DFT results

RPBE predicts that a stack of Pd3Au on platinum on gold (111) at 250 °C under a strain of −2% has a lowest second-layer exchange energy of 0.04 eV and an energy of adsorption of CO on the surface of -1.71 eV. Our DFT code (PBE) gives a slab of platinum on rhodium (111) subjected to +1 percent strain a lowest second-layer exchange energy of 0.29 eV, a signed deviation of OH from the scaling relation of 0.13 eV, an overpotential for the oxygen reduction reaction of 0.609 V and a U_diss of 1.33 V. Our DFT code (PBE) gives the −1.5%-strained Pt/Ru(0001) surface at 100 Pa and 50 °C a lowest second-layer exchange energy of 0.48 eV, an E_act for O + H of 0.65 eV, an OH + H activation energy (E_a) of 0.25 eV and a log₁₀ of the cleaning time t_clean in s of -2.50. VASP (RPBE) gives Pt3Au/Rh/Pd(111) a lowest second-layer exchange energy of 0.20 eV, an overpotential for the oxygen reduction reaction of 0.587 V, a hydrogen evolution reaction (HER) overpotential of 0.09 V and a U_diss of 1.35 V.